Simulation summary

We ran r²SCAN on the Pd-Cu-Ag compound PdCuAg [I4mm, tetragonal] and found that its bulk modulus is 144 GPa.
We ran r²SCAN on Ca3Be2TiSi2As6O20 [P-3c1, trigonal] and found that its Ti 3d PDOS per atom integrated over occupied states is 1.9, its band center ε_3d − E_VBM of occupied Ti states is -3.80 eV, its Si 3p PDOS per atom integrated over occupied states is 0.9, its band center ε_3p − E_VBM of occupied Si states is -5.16 eV, its As 4s PDOS per atom integrated over occupied states is 1.3 and its band center ε_4s − E_VBM of occupied As states is -7.01 eV.